Simulation summary

ordered Ga0.5Al0.5As (P3m1, no. 156), neutral Al vacancy defect (VAl) (site 2 of 3), 48-atom host supercell by r²SCAN+D3(BJ)-ATM (remark: doubtful: the moment doesn't fit the electron count, so bands are partly filled on this k-mesh) -> total spin magnetic moment of the cell 1.14 Bohr magnetons, largest on-site spin moment 0.262 Bohr magnetons
beta-NiUO4, neutral O vacancy defect (VO) (next to 1 Ni and 2 U), 24-atom host supercell by GGA-PBEsol -> total spin magnetic moment of the cell 6.002 Bohr magnetons, largest on-site spin moment 1.386 Bohr magnetons
wolframite-type MoNiO4, Cu dopant on a Ni site (CuNi), site fraction 1/4 by DFT-LDA (remark: not the ground state) -> total spin magnetic moment of the cell 5 Bohr magnetons, largest on-site spin moment 1.369 Bohr magnetons
H6PNO4 (I-42d, no. 122), Si dopant on a N site (SiN), site fraction 1/4 by PBE0 -> total spin magnetic moment of the cell 1 Bohr magnetons, largest on-site spin moment 0.227 Bohr magnetons
AlLiSe2 (I-42d, no. 122), neutral Al vacancy defect (VAl), 32-atom host supercell by DFT-LDA -> total spin magnetic moment of the cell 0.998 Bohr magnetons, largest on-site spin moment 0.350 Bohr magnetons
Mg2GeO4 (Imma, no. 74), Ga dopant on a Ge site (GaGe), site fraction 1/4 by r²SCAN -> total spin magnetic moment of the cell 1 Bohr magnetons, largest on-site spin moment 0.169 Bohr magnetons
MgO (Fm-3m), Cr substituting for Mg, 1 in 27 by GAM -> total spin magnetic moment of the cell 4.001 Bohr magnetons, largest on-site spin moment 3.716 Bohr magnetons
ordered In0.375Ga0.5Al0.125Sb (Cm, no. 8), neutral antisite Sb on the In sublattice (SbIn) (site 1 of 3), 48-atom host supercell by r²SCAN (remark: doubtful: the moment doesn't fit the electron count, so bands are partly filled on this k-mesh) -> total spin magnetic moment of the cell 0.661 Bohr magnetons, largest on-site spin moment 0.143 Bohr magnetons
CN (Pnnm, no. 58), Ni dopant on a N site (NiN), site fraction 1/24 by TM -> total spin magnetic moment of the cell 1.002 Bohr magnetons, largest on-site spin moment 0.304 Bohr magnetons
Ge3N4 (I4_1/amd, no. 141), Nb dopant on a Ge site (NbGe) (4-fold site), site fraction 1/12 by r²SCAN (remark: doubtful: the moment doesn't fit the electron count, so bands are partly filled on this k-mesh) -> total spin magnetic moment of the cell 0.836 Bohr magnetons, largest on-site spin moment 0.562 Bohr magnetons
cubic Sc2O3, Gd dopant on a Sc site (GdSc) (site 1 of 2), site fraction 1/16 by r²SCAN -> total spin magnetic moment of the cell 7 Bohr magnetons, largest on-site spin moment 6.896 Bohr magnetons
CsVP2S7 (C2), neutral S vacancy (site 4 of 4), 33-atom cell by GGA-PBEsol -> total spin magnetic moment of the cell 6 Bohr magnetons, largest on-site spin moment 1.646 Bohr magnetons